Calculated properties

Formula & Case & Functional & Length of the developing hydrogen–nitrogen bond [angstrom] & Mayer bond order of the forming H-N bond \\
\hline
the transition state of the gas-phase silylation Cu(iPr-amd) + SiH4 → Cu(SiH3) + HiPr-amd & singlet path; HiPr-amd: N,N'-diisopropylacetamidine, iPr-amd: N,N'-diisopropylacetamidinate & ωB97X-D3(BJ) & 1.50 & 0.22 \\